PdTl2Br2Cl4 (I4/mmm), (100) surface, 10.4 Å film; DFT-LDA; E_vac − E_VBM 6.96 eV
(010) monoclinic Mg₆SSe₅ surface (No. 12), 17.2 Å film; GGA-PBEsol; E_vac − E_VBM 4.94 eV
Hg3SeTe2 (I-4m2), (100) surface, 4.5 Å film; rSCAN; E_vac − E_VBM 5.27 eV
Hf₃PtS₈, neutral Pt-on-Hf antisite (site 1 of 2) in a sheet, 36-atom cell; vdW-DF2; E_vac − E_VBM 6.53 eV
AgAlSe2 (P42/m), (101) surface, 8.6 Å film; r2SCAN meta-GGA; E_vac − E_VBM 6.05 eV
(100) tetragonal Ag₂HgGeTe₄ surface (No. 121), 15.8 Å film; GGA-PBEsol; E_vac − E_VBM 5.37 eV
(110) wolframite-type scandium tantalate surface (No. 13), 7.3 Å film; HSE06 hybrid DFT; E_vac − E_VBM 7.72 eV
ZrF4 (Ccce), sheet, 2 layers; EV93; E_vac − E_VBM 9.34 eV
Li4ZnN2 (R-3m), (11-20) surface, 9.0 Å film; HSE06 hybrid DFT; E_vac − E_VBM 4.45 eV
trigonal boron monoselenide (No. 164), two-dimensional crystal, 1 layer; rVV10; E_vac − E_VBM 5.87 eV
Ag2HgI4 (I-42m), (101) surface, 5.7 Å film; GAM; E_vac − E_VBM 5.93 eV
(112̄0) trigonal YbZn₂As₂ surface (No. 164), 8.3 Å film; HSE06 hybrid DFT; E_vac − E_VBM 4.19 eV
(110) orthorhombic Zn₂CdS₃ surface (No. 36), 17.5 Å film; r2SCAN meta-GGA; E_vac − E_VBM 6.25 eV
monoclinic PdGeSe₄ (No. 10), two-dimensional crystal, 1 layer; rVV10; E_vac − E_VBM 5.65 eV
(001) orthorhombic Rb₂CdO₂ surface (No. 60), 12.6 Å film; PBEsol+D3; E_vac − E_VBM 2.69 eV
(100) tetragonal silver(I) chloride surface (No. 136), 10.6 Å film; DFT-LDA; E_vac − E_VBM 6.33 eV; vs observed: AgCl (Fm-3m): ionisation energy = 6 eV (photoemission threshold)
(010) monoclinic Sr₂ZnNBi surface (No. 11), 8.4 Å film; HISS; E_vac − E_VBM 3.90 eV
(010) monoclinic CdSnAsSb surface (No. 9), 17.9 Å film; PBEsol+D3(BJ); E_vac − E_VBM 4.72 eV
rhombohedral chromium(III) iodide (No. 148), two-dimensional crystal, 2 layers; r²SCAN+rVV10; E_vac − E_VBM 6.08 eV
monoclinic InTaOBr₄ (No. 5), two-dimensional crystal, 4 layers; DFT-LDA; E_vac − E_VBM 6.29 eV
(100) tetragonal ScIn₂AlN₄ surface (No. 82), 4.8 Å film; HSE06 hybrid DFT; E_vac − E_VBM 4.71 eV
Li6NCl3 (P-3m1), (11-20) surface, 3.6 Å film; HSE12; E_vac − E_VBM 4.16 eV
(100) monoclinic IrSiTe surface (No. 14), 11.5 Å film; HSE06 hybrid DFT; E_vac − E_VBM 5.43 eV
In4Te3S, sheet; GGA-PBEsol (remark: doubtful); E_vac − E_VBM 5.49 eV
VTe2H (R3m), sheet, 1 layer; r²SCAN+D3(BJ); E_vac − E_VBM 5.11 eV
RhGaSe₃, neutral Se vacancy (next to 1 Ga and 3 Rh) in a sheet, 20-atom cell; TASK (remark: doubtful); E_vac − E_VBM 5.22 eV
SrIn2SnO6 (R-3), (11-20) surface, 11.1 Å film; r2SCAN meta-GGA; E_vac − E_VBM 6.74 eV
(110) tetragonal Pb₄GeTe₅ surface (No. 79), 7.1 Å film; GGA-PBEsol; E_vac − E_VBM 4.59 eV
Y2O3, (001) film, about 13 Å thick, with Sc for the outermost Y; v2-sregTM; E_vac − E_VBM 5.48 eV
monoclinic cesium tetrafluoroarsenate(III) (No. 5), (100) surface, 15.2 Å film; GGA-PBEsol; E_vac − E_VBM 6.88 eV
(112̄0) hexagonal KZnSb surface (No. 187), 9.0 Å film; DFT-LDA; E_vac − E_VBM 3.75 eV
(112̄0) hexagonal LiBeAs surface (No. 186), 7.7 Å film; r2SCAN meta-GGA; E_vac − E_VBM 4.11 eV